Simulation summary

[r²SCAN+U] tetragonal K2NpMoO6 (#139): electrons per atom (filled shells, K 3p) = 6.0, band centre from the valence band top (filled shells, K 3p) = -12.63 eV, electrons per atom (filled shells, Np 6d) = 1.7, band centre from the valence band top (filled shells, Np 6d) = -4.26 eV, electrons per atom (filled shells, Np 5f) = 3.6, band centre from the valence band top (filled shells, Np 5f) = -2.63 eV
[DFT-r2SCAN] trigonal Cs3PmSb2O6 (#164): electron density of states mass = 5.5 m_e, effective density of conduction states at 300 K = 3.3e+20 per cm³, distance to the next conduction band = 0.00 eV, hole mass = 1.3 m_e, hole density of states mass = 1.2 m_e, effective density of valence states at 300 K = 3.5e+19 per cm³
[DFT-r2SCAN] La2Pt4In5 (Fmmm): mean Bader charge (La) = 1.63 e, mean Bader charge (Pt) = -1.18 e, mean Bader charge (In) = 0.29 e
[DFT-r2SCAN] rhombohedral BaPdCu2 (#160): volume = 22.2 Å³/atom